According to PBEsol, a single In adatom at a densely packed step edge of Ta(110) has a distance to the nearest Ta atom (at the step's foot) of 2.87 Å, a Bader charge (at the step's foot) of -0.23 e and a magnitude of its Hirshfeld spin moment (at the step's foot) of 0.00 μB.